all-amorphous HfO2-on-Al2O3 stack, Hf atom (bonded to 6 O at 1.97 to 2.49 Å; 3.8 Å from the defect's centre; 0.5 Å into the amorphous HfO2 from the interface) at an O vacancy (charge 0; 4.1 Å into the amorphous HfO2 from the interface) in a stack by HSE (remark: one small model of the interface) → q_IAO(Hf) in the ground state 1.59 e
clean Cu(111) surface, reaction [C4H9S]* + Hf(NMe2)4 → NMe2* + [C4H9S]Hf(NMe2)3* (Hf(NMe2)4 = tetrakis(dimethylamido)hafnium) at a full inhibitor layer of diethyl sulfide (bound by Et2S → C4H9S* + ½ H2; 2.7 per nm²), less one molecule per cell,, 1.48 nm² slab cell, gas phase at 10 Pa by transition-state theory on r2SCAN+rVV10 (remark: not checked against measurements; the product can fall back, so it assumes a further step that takes 1 s; with estimated vibrations) → log10 of the net rate per site in s⁻¹ at 150 °C, ignoring competing reactions -22.0, log10 of the net rate per site in s⁻¹ at 250 °C, ignoring competing reactions -21.4, log10 of the net rate per site in s⁻¹ at 350 °C, ignoring competing reactions -20.9